Computed values

Calculations on Se substituting for Nb at the (112) coherent twin boundary in Nb in Im-3m (after shear displacement parallel to the boundary plane, starting from the ideal structure) with r²SCAN yield a Bader charge of Se at the site nearest the fault plane of -1.18 e, a nearest-neighbour distance of Se at the site closest to the fault plane of 2.788 Å, a Bader charge on Se in the bulk-like region far from the fault of -1.18 e, a shortest bond length of Se in the bulk-like region away from the fault of 2.855 Å and a relaxation volume Ω_rel in the bulk-like region distant from the fault of -2.9 Å^3.

Calculations on Sn on Zn's site in zinc-blende ZnSe in F-43m (charge 0, atom: Se with 3 Zn at 2.43 Å and 1 Sn at 2.82 Å, 2.8 Å from the defect) with r²SCAN yield a net Bader charge on Se in the ground state of -0.83 e and a Se Bader charge variation ΔQ with respect to the perfect lattice of -0.03 e.